{"compound": "N at the Σ19 symmetric tilt GB with boundary plane (116) and tilt axis [1-10] in bcc Mo", "system": "interstitial, 1.63 solute atoms per nm²", "method": "PBEsol + Landauer transport", "remark": "the same calculation in r2SCAN missed its lab check on pure metals' clean boundaries; may not be converged", "excess specific resistance relative to the clean boundary [fΩ m²]": -0.108, "specific resistance [fΩ m²]": 0.712, "average reflection probability R [%]": 47.5, "conductance per area from the Landauer formula [×10¹⁵ S/m²]": 0.6673}
{"compound": "F at the Σ9 symmetric tilt GB in fcc Cu with boundary plane (221) and tilt axis [1-10]", "system": "substituting for Cu, 5.21 solute atoms per nm²", "method": "r²SCAN + Landauer transport", "remark": "this method missed its lab check on pure metals' clean boundaries; the solute changed the boundary's structure", "excess specific resistance relative to the clean boundary [fΩ m²]": 0.517, "specific resistance [fΩ m²]": 0.766, "average reflection probability R [%]": 46.6, "conductance per area from the Landauer formula [×10¹⁵ S/m²]": 0.6088}